DFT results

According to HSE06 hybrid DFT, V_O + 2 H near the a-Al2O3/a-InGaZnO4 interface (1.6 Å deep in a-InGaZnO4, measured from interface 2) (remark: one site in one model; shallow levels aren't counted; the passivant doesn't stay bonded at the defect; a nearby site is lower; a lower state of another sort isn't counted; includes a wider rearrangement of the stack) has a most stable defect charge state with the Fermi energy at the amorphous InGaZnO4 valence-band edge of 4 e and a stable defect charge for the Fermi level at the bottom of the conduction band of amorphous InGaZnO4 of 2 e. At the HSE06 hybrid DFT level, an O vacancy next to 2 substitutional N on 2 neighboring O sites, near the interface of amorphous SiO2 on amorphous InGaZnO4 (0.8 Å deep in a-InGaZnO4, measured from interface 1) (remark: one site in one model; shallow levels aren't counted; includes a wider rearrangement of the stack) shows a most stable defect charge state with the Fermi energy at the amorphous InGaZnO4 valence-band edge of 4 e and a stable defect charge for the Fermi level at the bottom of the conduction band of amorphous InGaZnO4 of 0.00 e.